Pm3Er in P63/mmc was studied in GGA-PBEsol, where its volume equals 31.8 Å³ per atom.
CsP3O8 in P-1 (element: P) was studied in the Bethe-Salpeter equation for an X-ray absorption spectrum (on r2SCAN's bands) (remark: at one of P's 3 sites), where its cross-section at the first peak of the P K edge by the Bethe-Salpeter equation equals 0.95 Mb.
B2 cobalt aluminide was studied in optB88-vdW, where its theoretical band gap equals 0.00 eV. Measurements on it find a band gap of 0 eV (metallic, no gap).
Within r²SCAN, MgGeSi in Cmcm is found to have a density of 3.67 g/cm³, an energy above competing phases of 329 meV/atom, a cohesive energy of 3.27 eV/atom and a states at Fermi level of 0.33 per eV per atom.
Within r²SCAN, LuMn4Al8 in I4/mmm is found to have a largest atomic moment of 2.67 μB, a magnetisation of 0.00 T, a size of the spin polarisation at Fermi level of 0.00 % and a lead of parallel spins over the best other order of -30 meV per magnetic atom.
Within r2SCAN+rVV10, the (11-20) surface of Nb3Te4 in P63/m is found to have a surface energy of 0.80 J/m².
Within r²SCAN, KCa2LaF8 in P4/mmm is found to have a volume of 15.1 Å³ per atom.
Within r2SCAN+rVV10, the (221) surface of Cs2AgBiCl6 double perovskite in Fm-3m is found to have a surface energy of 0.33 J/m².
Within Boltzmann equation in r2SCAN+rVV10, In2SiTe in I-42d is found to have a share of the lattice thermal conductivity that is tunnelling between modes at 300 K by the Boltzmann equation in r2SCAN of 1.22 %, a ratio of the best direction's lattice thermal conductivity to the worst's at 300 K by the Boltzmann equation in r2SCAN of 1.20, a lattice thermal conductivity in its worst direction at 300 K by the Boltzmann equation in r2SCAN of 5.44 W/(m K), a mean width of the phonons, as a share of their frequency, at 300 K by the Boltzmann equation in r2SCAN of 0.75 % and a mean lattice thermal conductivity at 300 K by the Boltzmann equation in r2SCAN of 6.18 W/(m K).
Sr2MnGe2O7 in P-421m was studied in r2SCAN+U, where its shear modulus equals 30 GPa and its Young's modulus equals 81 GPa.
Y2CuGe4O12 in P-1 was studied in r²SCAN (remark: without scattering by spins), where its lattice thermal conductivity along a at 300 K by the Boltzmann equation in r2SCAN equals 3.95 W/(m K), its lattice thermal conductivity along b at 300 K by the Boltzmann equation in r2SCAN equals 3.84 W/(m K), its lattice thermal conductivity along c at 300 K by the Boltzmann equation in r2SCAN equals 3.82 W/(m K), its mean lattice thermal conductivity with one isotope of each element at 300 K by the Boltzmann equation in r2SCAN equals 4.09 W/(m K) and its lattice thermal conductivity in its best direction at 300 K by the Boltzmann equation in r2SCAN equals 4.73 W/(m K).
Ca2AlNbO6 in P21/c was studied in HSE, where its theoretical band gap equals 5.18 eV.
Within r²SCAN, Ba3IrO6 in C2/m is found to have a theoretical band gap of 0.81 eV.
InWO4 in C2/m was studied in r²SCAN, where its density equals 8.41 g/cm³ and its cohesive energy equals 5.68 eV/atom.
Zr2TiC2 in C2/m was studied in r²SCAN, where its formation energy equals -0.83 eV per atom.
Within Meep, on r2SCAN+rVV10, Li5Sn2 in R-3m is found to have a wire-grid extinction ratio at 248 nm of 20.2 dB and a wire-grid transmittance at 248 nm of 51 %.